InAl3P4 (indium aluminum phosphide) (space group P-43m, no. 215), iodine dopant on a phosphorus site (IP), an ordered alloy / HSE06 / dNN(I–Al) at q = +2 2.80 Å / distance of the I atom from the lattice site, charge +2 0.01 Å / dNN(I–Al) at q = +1 2.77 Å / distance of the I atom from the lattice site, charge +1 0.03 Å / dNN(I–Al) at q = 0 2.76 Å / distance of the I atom from the lattice site, charge 0 0.22 Å